Simulation summary

amorphous InGaZnO4 of low density (5.24 g/cm³), Zn atom (bonded to 4 O at 1.90 to 2.05 Å), defect-free, quenched sample 1; r²SCAN (remark: such values missed their lab check; a learned potential made the glass); ⁶⁷Zn quadrupolar coupling constant C_Q: 25.3 MHz; quadrupole asymmetry parameter η: 0.68